Calculated properties

NbTcP2 (P-6m2)
functional: r2SCAN
enthalpy of formation: -0.78 eV per atom